Calculated properties

Zr₄AsTe₅ in C2/m was studied in the Boltzmann equation for a metal (on r2SCAN's electron-phonon coupling, with PBEsol's spin-orbit correction), where its electronic mean free path ℓ at T = 300 K from r²SCAN, with any spin–orbit coupling correction included equals 2.7 nm, its intrinsic (phonon-limited) resistivity ρ_e-ph at T = 300 K (r²SCAN plus SOC correction, if any) equals 170.86 μΩ·cm, its ρ(300 K) for 8 nm × 8 nm wire (r2SCAN, SOC-corrected where applicable) equals 118.7 μΩ·cm, its electron transport relaxation time τ_tr at 300 K (Drude model, r2SCAN, incl. any SOC correction) equals 6.2 fs, its resistivity anisotropy ρ_max/ρ_min equals 5.53 and its phonon-limited resistivity along the most conductive direction at 300 K equals 100.21 μΩ·cm.

ordered RuSe₀.₅S₁.₅ in R-3 (temperature: 300) was studied in r2SCAN+rVV10, where its r2SCAN-BTE phonon thermal conductivity at 300 K, maximised over all directions equals 19.22 W/m-K, its isotopically pure average lattice thermal conductivity at 300 K (r2SCAN, BTE) equals 19.74 W/m-K, its Γ_4ph/Γ_total of heat-carrying phonons at 300 K (r2SCAN, BTE) equals 2.1 %, its Λ_50 at 300 K (phonon BTE, r2SCAN) equals 82.7 nm, its r2SCAN phonon thermal conductivity in the a direction at 300 K from Boltzmann transport theory equals 19.22 W/m-K and its lattice thermal conductivity along the b axis at 300 K (BTE, r2SCAN) equals 19.22 W/m-K.

Nb3Te4 in P63/m was studied in r²SCAN, where its proportion of the positive part of the thermal expansion coefficient α at 300 K cancelled by phonons with Grüneisen parameter γ < 0, from the r2SCAN functional equals 0.00 %, its fully quasi-harmonic mean linear thermal expansivity at T = 300 K computed with r2SCAN equals 10.8 ppm/K and its absolute deviation of the average CLTE at 300 K from 21 × 10⁻⁶/K, calculated with r²SCAN equals 10.8 ppm/K.

The (112) facet of VFe₆Ge in P4/mmm was studied in r²SCAN, where its surface energy σ equals 2.15 J/m2.

Within r²SCAN, Sc₄Ga₃Sn in Imm2 is found to have a r2SCAN-calculated λ × mean-squared phonon energy of 124 meV² and an ω_log (r2SCAN) of 17.6 meV.

Within r2SCAN+rVV10, the (20-1) facet of X2-Y₂SiO₅ in C2/c is found to have an E_vac − E_VBM of 6.61 eV.

Within r²SCAN, Ba₄Lu₆O₁₃ in Iba2 is found to have a static ε_r of 17.1.

The (110) facet of ordered Hg₀.₂₅Zn₀.₇₅Se in Pmn2₁ was studied in r2SCAN+rVV10, where its surface energy σ equals 0.43 J/m2.

The (-111) surface of HfTiO4 in P-1 was studied in r²SCAN, where its surface energy σ equals 1.09 J/m2.

Within r²SCAN, Sr₂MnSbO₆ in I4/m is found to have a volumetric mass density of 5.97 g/cm^3, a formation energy ΔE_cp relative to the most competing phases of -7 meV/atom and a cohesive energy E_c of 5.13 eV per atom.

Within PBEsol, Zr₅N₆ in C2/m is found to have an average volume per atom of 12.6 Å^3/atom.

Within r²SCAN, ordered Ta₀.₆Nb₀.₄ in I4/mmm is found to have a plasma frequency anisotropy ω_p,mid/ω_p,max along the principal axes of 1, a solar absorptivity of a planar surface of 32 %, a visible light transmission (VLT) at 200 nm film thickness of 0.00 %, a localized surface plasmon resonance quality factor −ε_1/ε_2 at 555 nm of 0.00, a R(555 nm) of 42 % and a reflectivity difference ΔR between polarisations at λ = 555 nm of 0 points.

Within an optimally tuned hybrid (PBE-based), Ag8SiS6 in Pna21 is found to have an optimally tuned short-range exact-exchange fraction of 27.6 % and a position variance ⟨r²⟩ − ⟨r⟩² of the tuning Wannier function of 2.29 Å².

Within r2SCAN, from the Fermi surface, Ti₂TaSb₂ in P4/mbm is found to have a mean plasma energy ħω_p of 3.18 eV.

Nb₃Se₄ in P6₃/m (wavelength: 633, thickness: 10) was studied in r²SCAN, where its smallest principal plasma frequency ħω_p equals 0.78 eV, its plasma frequency anisotropy ω_p,mid/ω_p,max along the principal axes equals 0.27, its R(633 nm) equals 42 %, its localized surface plasmon resonance quality factor −ε_1/ε_2 at 633 nm equals 0.00, its CIELAB L* equals 72 and its CIE a* equals -4.

Ba₂La₂Se₅ in Cmce was studied in DD-RSH-CAM with spin-orbit coupling, where its calculated smallest vertical gap relative to the band gap E_g, both from DD-RSH-CAM equals 0.03 eV.

Within r²SCAN, LaGaOSe2 in Pca21 is found to have a r2SCAN phonon thermal conductivity in the a direction at 300 K from Boltzmann transport theory of 4.47 W/m-K, a lattice thermal conductivity along the b axis at 300 K (BTE, r2SCAN) of 2.07 W/m-K, a κ_ph ∥ c (300 K, BTE, r2SCAN) of 5.24 W/m-K, a Λ_50 at 300 K (phonon BTE, r2SCAN) of 32.0 nm, an isotopically pure average lattice thermal conductivity at 300 K (r2SCAN, BTE) of 4.00 W/m-K and a Γ_4ph/Γ_total of heat-carrying phonons at 300 K (r2SCAN, BTE) of 6.2 %.

Li₂GeO₃ in Cmc2₁ (element: Li) was studied in r2SCAN, harmonic, where its r2SCAN frequency of the lowest optical mode at Γ (negative values denote imaginary frequencies) equals 155 cm^-1, its r2SCAN frequency of the highest-lying Γ phonon before the LO-TO correction equals 810 cm^-1, its lowest cell-doubling phonon frequency (r2SCAN, negative if imaginary) equals 96 cm^-1, its frequency of the leading phonon instability in r²SCAN (negative, 0 if no mode is unstable) equals 0 cm^-1, its max. phonon freq. (r2SCAN) equals 903 cm^-1 and its avg. phonon freq. (DFT, r2SCAN) equals 421 cm^-1.

MgMn₆O₁₂ in Cc was studied in r²SCAN, where its site magnetic moment (max.) equals 3.11 μB, its magnetisation μ_0M equals 0.00 T and its E(lowest non-FM order) − E(FM) equals -53 meV per magnetic atom.

CaLaAgF₆ in P3 was studied in r²SCAN, where its average volume per atom equals 13.7 Å^3/atom.

Within r²SCAN, beta-Ta in P4₂/mnm is found to have an enthalpy of formation of -0.01 eV per atom.

La₂PdAl₄Ge₂ in I4/mmm was studied in r²SCAN, where its electrical resistivity at 300 K equals 44.7 μΩ·cm.

Within r²SCAN, Ga₃BN₄ in P1 (nonmagnetic calculation) is found to have an enthalpy of formation of -0.63 eV per atom.

anti-PbCl2-type Rb₂S was studied in an independent-particle absorption spectrum (r2SCAN, shifted to HSE06's gap), where its Abbe number V_d equals 14.7, its E(α = 1 μm⁻¹) equals 3.36 eV, its long-wavelength birefringence in the independent-particle approximation equals 0.018, its spread in the absorption edge across light polarizations equals 0.15 eV, its index of refraction n(λ → ∞) at the independent-particle level equals 1.85 and its ion-clamped dielectric constant within the independent-particle approximation (IPA) equals 3.44.